H-passivated 2×1 Si(100) surface with each dimer atom capped by a single H, recoil ejection of H from the surface, 1.18 nm² slab at 0 K, outermost H with 1 bond to substrate Si, launched at 3.724 eV along the outward normal, single run by r2SCAN molecular dynamics → spin moment inside the atomic spheres of the hydrogen at 2.13 fs 0.00 μB, spin moment inside the atomic spheres of the hydrogen at 4.9 fs 0.00 μB, spin moment inside the atomic spheres of the hydrogen at 9.02 fs 0.32 μB, spin moment inside the atomic spheres of the hydrogen at 14.83 fs 0.36 μB